DFT results

According to DFT-HSE06, the (100) face of SrPt$_{2}$GaAl (space group I$\bar{4}$m2) (6.3 Å thick film) has a N(E) within ~0.2 eV of E$_{F}$ of 0.353 states/eV per atom. At the DFT-r2SCAN level, a nanosheet of Sb$_{3}$Se$_{4}$ (remark: doubtful) shows a N(E) within ~0.4 eV of E$_{F}$ of 0.370 states/eV per atom.